Computed values

According to r2SCAN+rVV10, the (10-12) facet of barium hexagallate (BaGa<sub>12</sub>O<sub>19</sub>) has a surface energy σ of 1.72 J/m^2.